When Pt$_2$AgAuGa$_4$ intermetallic (Pm) (-1% biaxial strain in the (010) plane) is calculated with r²SCAN, the electronic density of states near the Fermi level (within about 0.2 eV) is 0.270 states/eV per atom, the energy relative to the unstrained structure is 1.534 meV atom⁻¹ and the average in-plane normal stress (+ tensile, − compressive) is -1.411 GPa. When LiLuCl$_4$ (lithium lutetium chloride) (I4$_1$/a) is calculated with HSE, the calculated direct gap E$_g$,dir is 6.307 eV. We ran r²SCAN on Na$_2$LaScTe$_4$ (sodium lanthanum scandium telluride) (P2/m) and found that its calculated E$_g$ is 1.4 eV. We ran r²SCAN on AgCNSe (Pnnm) (+1.2% biaxial strain in the (010) plane) and found that its lattice parameter a is 7.356 angstrom, its unit-cell parameter b is 11.25 angstrom, its c is 4.385 angstrom, its crystallographic density D$_x$ is 3.897 g/cm3, its average nearest-neighbour interatomic distance is 1.586 angstrom and its shortest bond length from N to its first coordination sphere is 1.169 angstrom. When Co3Ga2B2 (Cmmm) is calculated with r²SCAN, the electronic density of states near the Fermi level (within about 0.2 eV) is 0.611 states/eV per atom, the Voigt–Reuss–Hill shear modulus is 72.14 GPa, the modulus of elasticity (Hill average) is 193.0 GPa, the ν (Hill average) is 0.338, the longitudinal acoustic velocity (polycrystalline average) is 5.980 km s⁻¹ and the transverse elastic wave velocity in the polycrystal is 2.959 km s⁻¹. We ran DFT-LDA on CuYS2 (P-4m2) and found that its strong-absorption onset (α = 10 μm⁻¹) is 2.219 eV, its reflectivity R(λ = 589 nm) is 33.37 %, its refractive index at 589 nm is 3.704, its extinction coefficient k at 589 nm is 0.330, its refractive index at 193 nm is 2.003 and its extinction coefficient k at 193 nm is 1.685. We ran r²SCAN on Al$_3$AsSe$_4$Zn (P1) and found that its directional harmonic mean hole mass ⟨1/m$_h$*⟩⁻¹ is 0.473 m_0. We ran HLE16 on C$_5$H$_4$Br$_2$OS$_2$ (C2/c) (at 1 GPa) (remark: doubtful: the result may have an error that comes from the set-up or the analysis) and found that its electron effective mass m* is 2.10 m_0. When Mg$_3$Sc$_2$Co$_2$ intermetallic (C2/m) is calculated with MACE-MPA-0 (machine-learned potential) (remark: without LO-TO splitting), the highest Γ-point phonon frequency is 269 cm⁻¹. We ran mBEEF on PtO2 (Pa-3) (+1.2% biaxial strain in the (111) plane) and found that its energy relative to the unstrained structure is 4.540 meV atom⁻¹ and its average in-plane normal stress (+ tensile, − compressive) is 6.693 GPa. When Bi$_2$Sb$_2$Sc$_2$Te$_9$ (Cm) (at 1 GPa) is calculated with r²SCAN+D3(BJ), the directional harmonic mean hole mass ⟨1/m$_h$*⟩⁻¹ is 0.216 m_0. We ran GGA-PBEsol on MoZr2TiN2 (Amm2) and found that its heat of formation is -1.2 eV per atom. When Zr$_4$NiGaN$_2$ (zirconium nickel gallium nitride) (P$\bar{6}$m2) is calculated with PET-OMat-S (machine-learned potential) (remark: without LO-TO splitting), the highest Γ-point phonon frequency is 484 cm⁻¹. We ran r²SCAN on NbAu5 (Cmmm) and found that its maximum first-shell bond length around niobium is 2.978 angstrom. We ran SevenNet-l3i5+D3(BJ) (machine-learned potential) on antiperovskite InNTi$_3$ (-2.4% uniaxial strain along [001]) and found that its volume is 14 A^3/atom. We ran MS-PBEl on Br$_3$Cd$_3$Sb (Pm) and found that its calculated E$_g$ is 0.9 eV.